Calculated properties

HSE06 ΔSCF gives a Si atom (bonded to 4 Si at 2.34 to 2.35 Å; 2.6 Å from the defect's centre; 1.3 Å into the Si from the interface) at interstitial H (charge -1; 3.0 Å into the Si from the interface) in a stack of SiO2 on Si(111) (remark: atoms' shifts narrowly missed their lab check; one small model of the interface; the frozen core made Si's shifts 12% too large in test molecules) a ΔBE(Si 2p) vs. the interior mean of defect-free Si of -0.72 eV.